Simulation summary

[vdW-DF3-opt2] Ta₂NbWC₂(112̄0) surface (P3m1, trigonal), 9.3 Å film (remark: doubtful: it includes the strain energy of another functional's geometry): surface energy = 3.7 J/m²
[LDA] CsTl₃Cd₂Ti₂O₈ (P4̄, tetragonal) (remark: doubtful: it includes the strain energy of another functional's geometry): energy of mixing from Cs2CdTiO4 and Tl2CdTiO4 in the I-4 structure = 3.071 meV/atom